First-principles data

| Compound | Symmetry | Functional | Result |
|---|---|---|---|
| Cs2VCl5F | I4mm | r2SCAN+U+rVV10 | number of 2p electrons per fluorine atom in filled states 5.5; fluorine 2p band centre (filled states only, valence band top at zero) -4.52 eV |
| Pt3RhTe8 | C2/m | r2SCAN+rVV10 | bare Drude plasma energy 3.63 eV; minimum unscreened plasma energy over polarizations 2.97 eV; lowest bulk plasmon energy 19.05 eV; plasmonic FOM (−Re ε/Im ε) at 633 nm 0.01; solar absorptance αs (opaque) 41 %; visible transmittance T_vis at a film thickness of 10 nm 17 % |